Computed values

Q: What does r2SCAN (VASP) give for S solute atom at an As lattice site, coherent TB on (111), in AsGa in No. 216 (rotation twin, q = +1, ΔE = E(defect at twin) − E(defect in bulk on the polar fault's lower-energy side)) (remark: not checked against measurements; uncertain by about 0.005 eV from the potential step across the fault)?
A: The site energy ΔE in a hexagonal (h) stacking environment, 1.2 Å from the centre of the planar defect towards the cation-terminated face is -0.020 eV, the relative energy of the site in a cubic-stacked layer 2.1 Å from the fault centre towards the anion-terminated face is -0.005 eV, the segregation energy in a cubic-stacked layer 4.5 Å from the fault centre towards the cation face is 0.003 eV and the relative energy of the site in a cubic-stacked layer 5.3 Å from the fault centre towards the anion-terminated face is 0.000 eV.

Q: What does r2SCAN+rVV10 give for a free-standing wurtzite (P6_3mc) ZnO(101̄0) slab with 6 cation layers (2 by 1 cell, each surface having taken up 5 H₂O for every 34 Å²) (remark: not checked against measurements)?
A: The energy relative to bulk wurtzite (P63mc) and isolated H₂O at 0 K is -206.1 meV per cation.

Task: estimate the HSE06 hybrid DFT result for the vacancy-N pair (VO–NO) in ferroelectric orthorhombic HfO₂ (charge 0, spin 1/2, on the O site with 3 Hf at a mean 2.10 Å and the O site with 4 Hf at a mean 2.18 Å, about C1 symmetry, nucleus: O with 4 Hf at 2.13 to 2.29 Å, 2.13 Å from the atom with the most spin) (remark: the electron may be partly the host's own).
Answer: isotropic hyperfine parameter a for ¹⁷O -14.1 MHz, uniaxial hyperfine constant b of the oxygen-17 nucleus (A∥ = a + 2b) -2.07 MHz, C_Q(¹⁷O) -1.17 MHz, EFG asymmetry parameter η 0.76, Voronoi spin population of the atom 0.014 electrons and site-projected net spin of s character (PAW sphere) 0.002 electrons

Q: What does scalar-relativistic LDA give for the nickel–silver neutral-atom pair in isolation (lowest state found, referenced to the free atoms) (remark: not checked against measurements)?
A: The energy relative to the separated atoms at R = 1.3 Å is 31.95 eV, the energy relative to the separated atoms at R = 1.4 Å is 19.09 eV, the energy relative to the separated atoms at R = 1.5 Å is 10.88 eV, the energy relative to the separated atoms at R = 1.6 Å is 5.645 eV, the energy relative to the separated atoms at R = 1.8 Å is 0.256 eV and the energy relative to the separated atoms at R = 2 Å is -1.783 eV.

Task: estimate the LAK + Landauer transport result for the Σ17 (530)[001] symmetric tilt grain boundary in C11b WSi2 (remark: the same calculation in r2SCAN missed its lab check on pure metals' clean boundaries; sensitive to the cell, as the crystal has few channels).
Answer: resistance-area product 8.80 fΩ m², ⟨R⟩, average electron reflection probability 53.2 % and Landauer conductance per unit area 0.06044 ×10¹⁵ S/m²

Q: What does rev-vdW-DF2 give for SiH3(NiPr2) adsorbed on bare Rh(111) (coverage 1.01 per nm², intact) (remark: the same calculation in r2SCAN+rVV10 missed its lab check; at best metastable, as a reacted form is lower in r2SCAN+rVV10)?
A: The binding energy to the surface (negative if bound) is -0.78 eV.

Q: What does r2SCAN+rVV10 give for the reaction O-H* + MoOCl4 → O-MoOCl3* + HCl at a full inhibitor layer of acetic acid (bound by AcOH + OH* → C2H3O2* + H2O; 3.4 per nm²) on amorphous SiO₂ with 4.1 OH/nm² (lateral cell area: 1.45 nm²) (remark: not checked against measurements; one patch of a glass that a learned potential made; the separated products may be too high; the slab has a lower form)?
A: The ΔE_r for non-interacting reactants going to non-interacting products is 0.60 eV.

Q: What does ωB97M-V//ωB97X-D3(BJ) give for gaseous MoCl(OEt) (name: chloro(ethoxo)molybdenum) (remark: not checked against measurements)?
A: The vertical ionization energy is 7.78 eV, the adiabatic ionization energy is 7.34 eV, the vertical electron affinity is 0.91 eV, the adiabatic electron affinity is 1.41 eV and the vertical detachment energy of the anion is 1.97 eV.

Q: What does RPBE on rescaled r2SCAN geometries give for an unsupported (100) film with a thickness of 0.65 nm, made of SiTi in No. 62 (slab of 8 atomic planes cleaved to leave Ti 0.86 Å above the underlying Si plane on each face, conduction along [010] at 300 K) (remark: not checked against measurements; very sensitive to the Fermi level)?
A: The ballistic conductance divided by width (G_b/W) is 0.982 G₀/nm, the Sharvin conductance per unit area is 0.116 ×10¹⁵ S/m², the ballistic G/A as a fraction of the bulk value is 0.459 and the conductivity normalised by its bulk value at the same constant τ is 0.266.

Q: What does RPBE//rev-vdW-DF2 give for SiI₃OH on a tetragonal MoSi₂(110) surface terminated by both Mo and Si atoms (remark: the same calculation in rev-vdW-DF2 missed its lab check on binding energies)?
A: The Gibbs adsorption energy within the harmonic approximation at 200 °C and 10 Pa is 0.10 eV, the Gibbs adsorption energy within the harmonic approximation at 300 °C and 10 Pa is 0.39 eV and the Gibbs adsorption energy within the harmonic approximation at 400 °C and 10 Pa is 0.67 eV.

Task: estimate the r2SCAN meta-GGA result for 4H-SiC (space group P6₃mc) in which P replaces 6.25% of the Si atoms (3.0×10²¹ cm⁻³) (ordered neutral k-site dopants, 4 C neighbors, undoped-host lattice (r2SCAN), site sym. 3m, w/o SOC) (remark: not checked against measurements; another form is close in energy, and other methods may prefer it).
Answer: E_F − E_CBM of the pure host at equal electron concentration with a homogeneous compensating background charge 0.546 eV

Q: What does rev-vdW-DF2 give for the reaction Mo(CH2CHCH2)Cp(CO)2* + O* → Mo(cyclo[CCHCHCHCH])(CH2CHCH2)(CO)2* + OH* on Mo(110)?
A: The C-H bond length in the transition state (breaking bond) is 1.48 Å, the length of the forming H-O bond in the transition state is 1.20 Å, the imaginary frequency of the transition state (magnitude, rigid slab) is 1275 cm⁻¹, the net adsorbate charge at the transition state from Bader analysis is -3.77 e and the ZPVE correction to the forward barrier height is -0.15 eV.

Q: What does r2SCAN meta-GGA give for an O atom (bonded to 2 In and 1 Ga; 2.72 Å from the defect) at interstitial H (charge -1; as H on metal; nearest metals In at 1.9 Å, In at 2.0 Å, Ga at 2.8 Å, Ga at 3.0 Å and In at 3.3 Å) in non-crystalline In–Ga–Zn oxide with [In]:[Ga]:[Zn] = 2:2:1 (remark: not checked against measurements; a learned potential made the glass; usually not the lowest form at this charge; without the cell's charged background, about 0.2 eV higher per unit of positive charge; with the core hole its sign may differ)?
A: The initial-state ΔBE(O 1s) vs. the O mean in the defect-free film is -0.14 eV and the ΔE_B(O 1s, initial state) with respect to the same site in the defect-free cell is -0.06 eV.

Q: What does r2SCAN meta-GGA give for 1/6[112̄](111) slip in Al in No. 225 (3% tensile strain normal to the plane, including the work done against the constant normal stress)?
A: The length of the slip vector, b is 1.631 Å.

Q: What does r2SCAN on r2SCAN+rVV10 geometries give for an O atom (bonded to Ru, and to In of the surface) of intact adsorbed RuO4 on bare, unpassivated amorphous InGaZnO₄ (coverage = 0.86/nm2) (remark: one small patch, and a learned potential made the glass)?
A: The initial-state Bader charge of O (no core hole) is -0.77 e.

Task: estimate the HSE06-D3(BJ)//r2SCAN+rVV10 result for the reaction SiH2(g) + H* → SiH3* (insertion in a surface bond) at a surface Si atom on Si(001)-(2×1):H at an in-plane strain of −3.0% (2.22 nm² slab cell) (remark: not checked against measurements; a structure isn't fully relaxed).
Answer: precursor-state adsorption energy before reaction (negative = bound) -1.28 eV and product energy referenced to the separated reactants -3.04 eV

Task: estimate the ωB97M-V/SMD//B3LYP-D4 result for the fourth transition state in the aqueous cleavage of the Si-Ge bond of Si(GeH3)2(OH)-GeH3 (a cluster model of SiGe) by HF2⁻ (3 further explicit waters, etchant at 1 mol/L, associative path; at this point: H transfer).
Answer: IAO partial charge of the central Si 1.19 e and intrinsic atomic orbital (IAO) charge of the departing germanium -0.21 e

Task: estimate the transition-state theory on HSE06-D3(BJ)//r2SCAN+rVV10 result for RuO4 adsorbed on AlN(0001) surface terminated by NH₂ on three quarters of the top Al and by NH₃ on the remaining quarter (lateral cell area 1.00 nm², under 10 Pa of gas) (remark: not checked against measurements; the polar slab has an unscreened field).
Answer: log10 of the equilibrium site occupancy (fraction of sites) by the intact molecule at 250 °C, neglecting reactions -7.8

Task: estimate the r2SCAN+rVV10 result for the reaction In (adatom) + Ge (top layer) → In (top layer) + Ge (adatom) (an adatom's exchange into the top layer) on clean Si(001)-(2×1) surface with Ge as the topmost atomic layer (2.36 nm² slab cell).
Answer: zero-point vibrational energy (ZPVE) correction to the reaction energy -0.01 eV

Q: What does rev-vdW-DF2 give for the Mo₃Si(110) slab with one Sb atom substituted at the Mo site 1.5 Å below its Si-terminated surface (relaxed Sb position: off-site) (remark: this method missed its lab check on pure metals)?
A: The ΔE_sub (Sb from SbH₃(g) − 3/2 H₂(g), Mo to Mo(s)) is -0.48 eV and the ΔE_seg (this site minus the equivalent site at 4.1 Å depth) is -2.04 eV.

Q: What does r2SCAN meta-GGA give for a Sb dopant on a B site (SbB) in cubic AsB (q = +1, spin S = 1/2)?
A: The off-center displacement of Sb is 0.06 Å.

Task: estimate the transition-state theory on optB88-vdW//r2SCAN+rVV10 result for MoO2Cl2 adsorbed on TiN(111):NH (one NH in each N site of the next layer to grow) (lateral cell area: 0.93 nm²) (remark: not checked against measurements; crowded by its periodic images; the adsorbed molecule is an ion).
Answer: Arrhenius desorption activation energy of the intact molecule at 250 °C 0.97 eV, log10(k_des/s⁻¹) for molecular desorption at 150 °C 4.4, log10(k_des/s⁻¹) for molecular desorption at 250 °C 6.7, log10(k_des/s⁻¹) for molecular desorption at 350 °C 8.2 and log10(k_des/s⁻¹) for molecular desorption at 450 °C 9.2

Q: What does r2SCAN ΔSCF give for a Sc dopant on an In site (ScIn) in cubic In₂O₃ (charge 0, on the In site with 6 O at 2.13 to 2.23 Å, atom: O with 3 In at 2.13 to 2.20 Å and 1 Sc at 2.20 Å, 2.2 Å from the defect) (remark: such values missed their lab check)?
A: The O 1s binding energy shift with respect to the pristine bulk is -0.11 eV, the initial-state O 1s binding-energy shift with respect to the pristine crystal is -0.20 eV and the core-hole screening component of the oxygen 1s XPS chemical shift vs. the defect-free crystal is 0.09 eV.

Task: estimate the rev-vdW-DF2 result for SiClN(C(CH3)(NCH3))(CH3) adsorbed on Ni/Si-terminated NiSi(010) (axes b < a < c) (remark: some starts fell apart, so it may be short-lived).
Answer: net Bader charge of the adsorbate -1.16 e, Δφ on adsorption at 1.16 nm² per adsorbate -0.44 eV and highest harmonic wavenumber of the adsorbate 3042 cm⁻¹

Q: What does rev-vdW-DF2 give for SiClCH₂CHCH₂ adsorbed at the Si-terminated (011) face of MnP-structured RhSi, with axes b < a < c?
A: The net Bader charge of the adsorbate is -0.22 e, the Δφ on adsorption at 1.58 nm² per adsorbate is -0.21 eV and the highest harmonic wavenumber of the adsorbate is 3024 cm⁻¹.

Q: What does transition-state theory on r2SCAN+rVV10 give for RuO4 adsorbed on a full inhibitor layer of N,N-dimethylaniline (bound by PhNMe2 → C8H10N* + ½ H2; 1.9 per nm²) on bare Ru(0001) surface (lateral cell area 1.57 nm², under 10 Pa of gas) (remark: not checked against measurements; with estimated vibrations)?
A: The log10 of the equilibrium site occupancy (fraction of sites) by the intact molecule at 250 °C, neglecting reactions is 0.0.

Task: estimate the rev-vdW-DF2 result for Ir(100) with one Ir atom 3.8 Å below the surface replaced by Sn (remark: the real surface reconstructs, unlike this one).
Answer: signed vertical distance of Sn above the clean slab's top atoms -3.75 Å, distance of Sn from the ideal lattice position 0.02 Å, Sn–Ir nearest-neighbour distance 2.77 Å, Bader charge on Sn 1.02 e and largest host-lattice atomic displacement u_max 0.08 Å

Q: What does RPBE on r2SCAN+rVV10 geometries give for a shorted thin-film capacitor of wurtzite-structured Al₀.₆₇Sc₀.₃₃N(0001) with Nb-terminated NbN(111) as top and bottom electrodes (monodomain ordered-alloy ferroelectric (zigzag minority-cation chains) 8 cation layers thick, B1 NbN constrained to its in-plane lattice, abrupt interfaces) (remark: the same calculation in HSE06 missed its lab check; the electrode is strained by up to 5.0%; a band edge may be pinned at the Fermi level)?
A: The n-type SBH (polarization away from the interface) is 0.85 eV, the E_C − E_F at the interface that the polarisation points towards is 0.27 eV, the E_F − E_V at the interface that the polarisation points away from is 1.92 eV and the hole Schottky barrier height with polarization pointing toward the interface is 2.50 eV.

Q: What does rev-vdW-DF2 give for RhCp(CO)2 adsorbed on Al/Rh-terminated RhAl(110) (remark: this method missed its lab check)?
A: The ΔE_ads (negative for stable adsorption) is -2.64 eV and the ΔE_f [Rh(s), CH₄(g), H₂O(g), H₂(g) reference] is 7.52 eV.

Q: What does harmonic transition-state theory on r2SCAN+rVV10//rev-vdW-DF2 give for Hf(NH₂)Br* → Hf(HBr)(NH)* on Hf/N-terminated HfN(100) (remark: the same calculation in rev-vdW-DF2 missed its lab check on barriers; the program warned about an electronic state; a pose with a barely broken bond is lower; probably too high; only an estimate, as no saddle converged)?
A: The base-10 logarithm of the reverse reaction rate constant in s⁻¹ at 300 °C is 13.1.

Task: estimate the HSE06 ΔSCF result for a Si atom (bonded to 4 O at 1.58 to 1.61 Å; 5.4 Å into the amorphous SiO2 from the interface) in a stack of SiO2 on GaN(1-100) (remark: atoms' shifts narrowly missed their lab check; one small model of the interface; the frozen core made Si's shifts 12% too large in test molecules).
Answer: Si 2p chemical shift from the average binding energy in the bulk-like region of the amorphous SiO₂ -0.20 eV

Task: estimate the r2SCAN + Boltzmann transport with a constant relaxation time result for LiPtGa2 in Fm-3m (r2SCAN structure) (remark: this method missed its lab check on Hall coefficients for a constant mean free path).
Answer: low-field ordinary Hall constant at 295 K (positive if hole-like) 1.40 ×10⁻¹⁰ m³/C